First-principles data

According to r²SCAN+U shifted to the HSE06 gap, delafossite CuFeO₂ has a long-wavelength limit of the optical refractive index n_∞ of 2.58, an optical dielectric constant of 6.67, a n at 589 nm of 3.51, a double refraction at long wavelengths of 0.110, a birefringence Δn at 589 nm of 0.873 and a threshold energy for direct absorption of 1 per micrometer of 1.89 eV.
At the r²SCAN+U shifted to the HSE06 gap level, SrFeBP2O8(OH)2 (space group C2/c) shows a long-wavelength limit of the optical refractive index n_∞ of 1.70, an optical dielectric constant of 2.90, a n at 589 nm of 1.73, a double refraction at long wavelengths of 0.038, a birefringence Δn at 589 nm of 0.046 and an Abbe coefficient of 32.
According to r²SCAN shifted to the HSE06 gap, Na₂InF₅ (space group Cmcm) has a long-wavelength limit of the optical refractive index n_∞ of 1.35, an optical dielectric constant of 1.82, a n at 589 nm of 1.36, a double refraction at long wavelengths of 0.018, a birefringence Δn at 589 nm of 0.019 and an Abbe coefficient of 77.
At the r²SCAN+rVV10 shifted to the HSE06 gap level, LiAg₂YBr₆ (space group R-3) shows a long-wavelength limit of the optical refractive index n_∞ of 1.97, an optical dielectric constant of 3.87, a n at 589 nm of 2.02, a double refraction at long wavelengths of 0.022, a birefringence Δn at 589 nm of 0.024 and an Abbe coefficient of 27.
At the r²SCAN+rVV10 shifted to the HSE06 gap level, LiMnP2S6 (space group C2/c) shows a long-wavelength limit of the optical refractive index n_∞ of 2.52, an optical dielectric constant of 6.33, a n at 589 nm of 2.93, a double refraction at long wavelengths of 0.396, a birefringence Δn at 589 nm of 1.011 and a threshold energy for direct absorption of 1 per micrometer of 1.23 eV.
At the r²SCAN+U shifted to the HSE06 gap level, Ba₅Cr₃O₁₂F (space group P6₃) shows a long-wavelength limit of the optical refractive index n_∞ of 1.88, an optical dielectric constant of 3.52, a n at 589 nm of 1.97, a double refraction at long wavelengths of 0.004, a birefringence Δn at 589 nm of 0.005 and a threshold energy for direct absorption of 1 per micrometer of 2.41 eV.
At the r²SCAN+rVV10 shifted to the HSE06 gap level, C₉H₁₂O₅ (space group P-1) shows a long-wavelength limit of the optical refractive index n_∞ of 1.61, an optical dielectric constant of 2.59, a n at 589 nm of 1.62, a double refraction at long wavelengths of 0.101, a birefringence Δn at 589 nm of 0.106 and an Abbe coefficient of 67.
At the r²SCAN shifted to the HSE06 gap level, Ac₂Pa₂O₇ (space group Fd-3m) shows a long-wavelength limit of the optical refractive index n_∞ of 2.83, an optical dielectric constant of 8.01, a n at 589 nm of 1.61, a threshold energy for direct absorption of 1 per micrometer of 1.14 eV, a calculated absorption edge offset above E_g of 0.10 eV and a threshold energy for direct absorption of 10 per micrometer of 1.27 eV.